compound; symmetry; case; functional; result
rutile-type ruthenium oxide; -; (1 0 0) surface; DFT (r2SCAN); E_surf 1.73 J m-2
BiNi2SbO6; P-1, No. 2; (-1 1 1) surface; r2SCAN+U+rVV10; E_surf 1.28 J m-2
kesterite-type Ag2ZnGeSe4; -; -; r2SCAN+rVV10; calculated VBM–CBM gap 0.68 eV
BaSBr; P21/c, No. 14; -; DFT (r2SCAN); net magnetization 0.00 μB/atom